At the ωB97M-V/SMD//B3LYP-D4 with 12 explicit outer waters and a learned potential's vibrations level, the aqueous conversion of [Cu(C2H4NO2)3]⁻ (square pyramidal, doublet, ligand bound by 3 amine N and 2 carboxyl O) to [Cu(C2H4NO2)3(H2O)]⁻ (square pyramidal, doublet, ligand bound by 3 amine N and 1 carboxyl O) (balanced by liquid water; ligand, in any protonation state: glycinate) (remark: not checked against measurements; unsure by about 10 kJ/mol) shows a change in standard Gibbs free energy at 25 °C of 24.0 kJ/mol. At the ωB97M-V/SMD//B3LYP-D4 with no outer waters level, the aqueous conversion of [Sn(NO3)(OH)(H2O)] (roughly pyramidal, with the ion at the apex, singlet, ligand bound by 2 O) to [Sn(NO3)(OH)(H2O)2] (seesaw, singlet, ligand bound by 1 O) (balanced by liquid water; ligand, in any protonation state: nitrate) (remark: not checked against measurements) shows a change in standard Gibbs free energy at 25 °C of 6.8 kJ/mol. At the PBE0-D3(BJ)/SMD//B3LYP-D4 with no outer waters level, the aqueous conversion of [Zr(HPO4)(OH)(H2O)4]⁺ (pentagonal bipyramidal, singlet, ligand bound by 2 phosphoryl O, protonated at phosphoryl O) to [Zr(H2PO4)(OH)2(H2O)4]⁺ (pentagonal bipyramidal, singlet, ligand bound by 1 phosphoryl O, protonated at phosphoryl O ×2) (balanced by liquid water; ligand, in any protonation state: phosphate) (remark: not checked against measurements) shows a change in standard Gibbs free energy at 25 °C of 12.3 kJ/mol. According to LC-ωPBE-D3(BJ)/SMD//B3LYP-D4 with no outer waters, the aqueous conversion of [WO2(C2HO4)(C2O4)(H2O)]⁻ (distorted octahedral, singlet, ligand bound by 3 carboxyl O, protonated at carboxyl O) to [WO2(C2HO4)(C2O4)]⁻ (octahedral, singlet, ligand bound by 4 carboxyl O, protonated at carboxyl O) (balanced by liquid water; ligand, in any protonation state: oxalate) (remark: not checked against measurements) has a change in standard Gibbs free energy at 25 °C of -14.6 kJ/mol. According to PBE0-D3(BJ)/SMD//B3LYP-D4 with no outer waters, the aqueous conversion of [Mg(C5H7O2)(OH)(H2O)3] (octahedral, singlet, ligand bound by 2 carbonyl O) to [Mg(C5H7O2)(OH)(H2O)] (tetrahedral, singlet, ligand bound by 2 carbonyl O) (balanced by liquid water; ligand, in any protonation state: acetylacetonate) (remark: not checked against measurements) has a change in standard Gibbs free energy at 25 °C of 7.4 kJ/mol. According to ωB97M-V/SMD//B3LYP-D4 with 12 explicit outer waters and a learned potential's vibrations, the aqueous conversion of [Ru(NH3)5(H2O)2]⁴⁺ (capped octahedral, singlet) to [Ru(NH3)5(H2O)]⁴⁺ (octahedral, triplet) (balanced by liquid water) (remark: not checked against measurements; unsure by about 10 kJ/mol) has a change in standard Gibbs free energy at 25 °C of 20.0 kJ/mol. At the PBE0-D3(BJ)/SMD//B3LYP-D4 with no outer waters level, the aqueous conversion of [Ni(NH3)2(H2O)4]³⁺ (octahedral, doublet) to [Ni(NH3)2(H2O)4]³⁺ (octahedral, quartet) (remark: not checked against measurements) shows a change in standard Gibbs free energy at 25 °C of 73.5 kJ/mol. According to PBE0-D3(BJ)/SMD//B3LYP-D4 with no outer waters, the aqueous conversion of [Ag(C3H2O4)2]³⁻ (linear, singlet, ligand bound by 2 carboxyl O) to [Ag(C3H2O4)2]³⁻ (seesaw, singlet, ligand bound by 4 carboxyl O) (ligand, in any protonation state: malonate) (remark: not checked against measurements) has a change in standard Gibbs free energy at 25 °C of 7.9 kJ/mol. At the ωB97M-V/SMD//B3LYP-D4 with 12 explicit outer waters and a learned potential's vibrations level, the aqueous conversion of [Sc(H2PO4)2(H2O)4]⁺ (octahedral, singlet, ligand bound by 2 phosphoryl O, protonated at phosphoryl O ×4) to [Sc(H2PO4)2(H2O)5]⁺ (capped trigonal prismatic, singlet, ligand bound by 2 phosphoryl O, protonated at phosphoryl O ×4) (balanced by liquid water; ligand, in any protonation state: phosphate) (remark: not checked against measurements; unsure by about 10 kJ/mol) shows a change in standard Gibbs free energy at 25 °C of 10.0 kJ/mol. According to r²SCAN-D4/SMD//B3LYP-D4 with no outer waters, the aqueous conversion of [Zr(C3H3O4)(OH)(H2O)4]²⁺ (pentagonal bipyramidal, singlet, ligand bound by 2 carboxyl O, protonated at carboxyl O) to [Zr(C3H3O4)(OH)(H2O)5]²⁺ (capped octahedral, singlet, ligand bound by 1 carboxyl O, protonated at carboxyl O) (balanced by liquid water; ligand, in any protonation state: malonate) (remark: not checked against measurements) has a change in standard Gibbs free energy at 25 °C of 7.8 kJ/mol. According to ωB97M-V/SMD//B3LYP-D4 with no outer waters, the aqueous conversion of [Sn(C2H3N3)2(H2O)3]²⁺ (roughly square pyramidal, singlet, ligand bound by 2 ring N, protonated at ring N ×2) to [Sn(C2H3N3)2(H2O)]²⁺ (trigonal pyramidal, singlet, ligand bound by 2 ring N, protonated at ring N ×2) (balanced by liquid water; ligand, in any protonation state: 1,2,4-triazole) (remark: not checked against measurements) has a change in standard Gibbs free energy at 25 °C of -1.9 kJ/mol. At the PBE0-D3(BJ)/SMD//B3LYP-D4 with no outer waters level, the aqueous conversion of [Zn(C6H6NO6)(H2O)2]⁻ (distorted octahedral, singlet, ligand bound by 1 amine N and 3 carboxyl O) to [Zn(C6H6NO6)(H2O)]⁻ (trigonal bipyramidal, singlet, ligand bound by 1 amine N and 3 carboxyl O) (balanced by liquid water; ligand, in any protonation state: nitrilotriacetate) (remark: not checked against measurements) shows a change in standard Gibbs free energy at 25 °C of -15.6 kJ/mol. According to LC-ωPBE-D3(BJ)/SMD//B3LYP-D4 with no outer waters, the aqueous conversion of [Pb(C3H4N2)2(H2O)2]²⁺ (distorted seesaw, singlet, ligand bound by 2 ring N, protonated at ring N ×2) to [Pb(C3H4N2)2(H2O)3]²⁺ (square pyramidal, singlet, ligand bound by 2 ring N, protonated at ring N ×2) (balanced by liquid water; ligand, in any protonation state: imidazole) (remark: not checked against measurements) has a change in standard Gibbs free energy at 25 °C of 8.0 kJ/mol. At the PBE0-D3(BJ)/SMD//B3LYP-D4 with no outer waters level, the aqueous conversion of [Fe(C2H4NO2)3] (distorted octahedral, sextet, ligand bound by 3 amine N and 3 carboxyl O) to [Fe(C2H4NO2)2(C2H5NO2)(OH)] (octahedral, sextet, ligand bound by 2 amine N and 3 carboxyl O, protonated at amine N) (balanced by liquid water; ligand, in any protonation state: glycinate) (remark: not checked against measurements) shows a change in standard Gibbs free energy at 25 °C of 23.2 kJ/mol. At the ωB97M-V/SMD//B3LYP-D4 with 12 explicit outer waters and a learned potential's vibrations level, the aqueous conversion of [Hf(C2H5O2)(OH)5]²⁻ (octahedral, singlet, ligand bound by 1 alcohol O, protonated at alcohol O) to [Hf(C2H4O2)(OH)4]²⁻ (octahedral, singlet, ligand bound by 2 alcohol O) (balanced by liquid water; ligand, in any protonation state: ethylene glycol) (remark: not checked against measurements; unsure by about 10 kJ/mol) shows a change in standard Gibbs free energy at 25 °C of 8.0 kJ/mol. According to PBE0-D3(BJ)/SMD//B3LYP-D4 with no outer waters, the aqueous conversion of [BaCl(H2O)7]⁺ (distorted dodecahedral, singlet) to [BaCl(H2O)6]⁺ (pentagonal bipyramidal, singlet) (balanced by liquid water) (remark: not checked against measurements) has a change in standard Gibbs free energy at 25 °C of 5.9 kJ/mol. At the ωB97M-V/SMD//B3LYP-D4 with no outer waters level, the aqueous conversion of [Sn(NH3)(OH)(H2O)2]⁺ (distorted seesaw, singlet) to [Sn(NH3)(OH)(H2O)]⁺ (trigonal pyramidal, singlet) (balanced by liquid water) (remark: not checked against measurements) shows a change in standard Gibbs free energy at 25 °C of 5.0 kJ/mol. According to PBE0-D3(BJ)/SMD//B3LYP-D4 with no outer waters, [NbOBr(OH)2(H2O)2](aq) (distorted O_h, singlet) → [NbOBr(OH)2(H2O)](aq) (TBP, singlet) (balanced by liquid water) (remark: not checked against measurements) has a change in standard Gibbs free energy at 25 °C of 8.9 kJ/mol. At the ωB97M-V/SMD//B3LYP-D4 with no outer waters level, the aqueous conversion of [Ba(OH)(H2O)7]⁺ (dodecahedral, singlet) to [Ba(OH)(H2O)6]⁺ (pentagonal bipyramidal, singlet) (balanced by liquid water) (remark: not checked against measurements) shows a change in standard Gibbs free energy at 25 °C of 8.0 kJ/mol. At the ωB97M-V/SMD//B3LYP-D4 with no outer waters level, the aqueous conversion of [Cu(NH2OH)3(H2O)3]²⁺ (octahedral, doublet, ligand bound by 1 O on N and 2 amine N, protonated at O on N ×2 and amine N) to [Cu(NH2OH)3(H2O)2]²⁺ (square pyramidal, doublet, ligand bound by 2 O on N and 1 amine N, protonated at O on N and amine N ×2) (balanced by liquid water; ligand, in any protonation state: hydroxylamine) (remark: not checked against measurements) shows a change in standard Gibbs free energy at 25 °C of 5.6 kJ/mol. At the ωB97M-V/SMD//B3LYP-D4 with 12 explicit outer waters and a learned potential's vibrations level, the aqueous conversion of [Ce(C2H6O2)(H2O)6]³⁺ (dodecahedral, doublet, ligand bound by 2 alcohol OH, protonated at coordinated alcohol O ×2) to [Ce(C2H6O2)(H2O)8]³⁺ (capped square antiprismatic, doublet, ligand bound by 1 alcohol OH, protonated at alcohol O and coordinated alcohol O) (balanced by liquid water; ligand, in any protonation state: ethylene glycol) (remark: not checked against measurements; unsure by about 10 kJ/mol) shows a change in standard Gibbs free energy at 25 °C of 21.0 kJ/mol. According to ωB97M-V/SMD//B3LYP-D4 with 12 explicit outer waters and a learned potential's vibrations, the aqueous conversion of [Cr(C3H3O4)(H2O)4]²⁺ (octahedral, quartet, ligand bound by 2 carboxyl O, protonated at carboxyl O) to [Cr(C3H3O4)(H2O)5]²⁺ (octahedral, quartet, ligand bound by 1 carboxyl O, protonated at carboxyl O) (balanced by liquid water; ligand, in any protonation state: malonate) (remark: not checked against measurements; unsure by about 10 kJ/mol) has a change in standard Gibbs free energy at 25 °C of 9.0 kJ/mol. At the PBE0-D3(BJ)/SMD//B3LYP-D4 with no outer waters level, the aqueous conversion of [WO2(C6H4NO2)(OH)2]⁻ (distorted octahedral, singlet, ligand bound by 1 carboxyl O and 1 ring N) to [WO3(C6H4NO2)(H2O)]⁻ (octahedral, singlet, ligand bound by 1 carboxyl O and 1 ring N) (balanced by liquid water; ligand, in any protonation state: picolinate) (remark: not checked against measurements) shows a change in standard Gibbs free energy at 25 °C of 11.7 kJ/mol. According to r²SCAN-D4/SMD//B3LYP-D4 with no outer waters, the aqueous conversion of [Sr(NO3)(OH)(H2O)6] (distorted dodecahedral, singlet, ligand bound by 1 O) to [Sr(NO3)(OH)(H2O)4] (capped octahedral, singlet, ligand bound by 2 O) (balanced by liquid water; ligand, in any protonation state: nitrate) (remark: not checked against measurements) has a change in standard Gibbs free energy at 25 °C of -4.2 kJ/mol.